Q: What does ensemble Monte Carlo (on r2SCAN's valleys corrected by HSE06, with an input set by hand) give for In2LiAsS2 [I-4m2] (bands: hse06, direction: fastest, kelvin: 300, field: 100, length: 50, mass: 0.085, alpha: 1.36) (remark: with an input chosen by hand)?
A: The mean electron velocity over the first 50 nm of travel (E = 100 kV/cm) is 3.94 10⁷ cm/s and the longitudinal electron mobility (∥ E, Monte Carlo) is 1400 cm2/V·s.

Task: estimate the ensemble Monte Carlo (on r2SCAN's valleys corrected by HSE06) result for ThAsH [P63/mmc] (bands: hse06, direction: fastest, kelvin: 300, field: 100, length: 50).
Answer: mean electron velocity over the first 50 nm of travel (E = 100 kV/cm) 2.89 10⁷ cm/s and longitudinal electron mobility (∥ E, Monte Carlo) 960 cm2/V·s

Q: What does ensemble Monte Carlo (on r2SCAN's valleys corrected by HSE06) give for In8SbP7 [P3m1] (bands: hse06, direction: fastest, kelvin: 300, field: 100, length: 50)?
A: The mean electron velocity over the first 50 nm of travel (E = 100 kV/cm) is 4.72 10⁷ cm/s and the longitudinal electron mobility (∥ E, Monte Carlo) is 4800 cm2/V·s.

Q: What does ensemble Monte Carlo (on r2SCAN's valleys corrected by HSE06) give for In5TlP6 [P31m] (bands: hse06, direction: fastest, kelvin: 300, field: 100, length: 50)?
A: The mean electron velocity over the first 50 nm of travel (E = 100 kV/cm) is 5.13 10⁷ cm/s and the longitudinal electron mobility (∥ E, Monte Carlo) is 5600 cm2/V·s.

Task: estimate the ensemble Monte Carlo (on r2SCAN's valleys corrected by HSE06, with an input set by hand) result for cubic zinc indium sulfide [Fd-3m] (bands: hse06, direction: fastest, kelvin: 300, field: 100, length: 50, height: 0.7) (remark: with an input chosen by hand).
Answer: mean electron velocity over the first 50 nm of travel (E = 100 kV/cm) 2.31 10⁷ cm/s and longitudinal electron mobility (∥ E, Monte Carlo) 570 cm2/V·s

Task: estimate the ensemble Monte Carlo (on r2SCAN's valleys corrected by HSE06) result for chalcopyrite In0.5Ga0.5P.
Answer: mean electron velocity over the first 50 nm of travel (E = 100 kV/cm) 2.94 10⁷ cm/s and electron drift velocity at 100 kV/cm 0.98 10⁷ cm/s

Q: What does ensemble Monte Carlo (on r2SCAN's valleys corrected by HSE06) give for MgZnS2 [P3m1] (bands: hse06, direction: fastest, kelvin: 300, field: 100, length: 50)?
A: The mean electron velocity over the first 50 nm of travel (E = 100 kV/cm) is 1.70 10⁷ cm/s and the longitudinal electron mobility (∥ E, Monte Carlo) is 370 cm2/V·s.

Q: What does ensemble Monte Carlo (on r2SCAN's valleys corrected by HSE06) give for Zn2HgSe3 [I-4m2] (bands: hse06, direction: fastest, kelvin: 300, field: 100, length: 50)?
A: The mean electron velocity over the first 50 nm of travel (E = 100 kV/cm) is 4.10 10⁷ cm/s and the longitudinal electron mobility (∥ E, Monte Carlo) is 1100 cm2/V·s.

Q: What does ensemble Monte Carlo (on r2SCAN's valleys corrected by HSE06) give for Ga2InAgAs2S2 [Pmc21] (bands: hse06, direction: fastest, kelvin: 300, field: 100, length: 50)?
A: The mean electron velocity over the first 50 nm of travel (E = 100 kV/cm) is 4.73 10⁷ cm/s and the longitudinal electron mobility (∥ E, Monte Carlo) is 2800 cm2/V·s.

Task: estimate the ensemble Monte Carlo (on r2SCAN's valleys corrected by HSE06) result for Cd5P2I4 [Pm] (bands: hse06, direction: fastest, kelvin: 300, field: 100, length: 50).
Answer: mean electron velocity over the first 50 nm of travel (E = 100 kV/cm) 2.13 10⁷ cm/s and longitudinal electron mobility (∥ E, Monte Carlo) 340 cm2/V·s

Task: estimate the ensemble Monte Carlo (on r2SCAN's valleys corrected by HSE06) result for NiAs-type MgTe [P63/mmc] (bands: hse06, direction: fastest, kelvin: 300, field: 100, length: 50) (remark: with couplings borrowed from higher states).
Answer: mean electron velocity over the first 50 nm of travel (E = 100 kV/cm) 1.52 10⁷ cm/s and longitudinal electron mobility (∥ E, Monte Carlo) 230 cm2/V·s

Task: estimate the ensemble Monte Carlo (on r2SCAN's valleys corrected by HSE06, with an input set by hand) result for AlInBeS4 [I-4] (bands: hse06, direction: fastest, kelvin: 300, field: 100, length: 50, height: 0.67) (remark: with an input chosen by hand).
Answer: mean electron velocity over the first 50 nm of travel (E = 100 kV/cm) 1.20 10⁷ cm/s and longitudinal electron mobility (∥ E, Monte Carlo) 240 cm2/V·s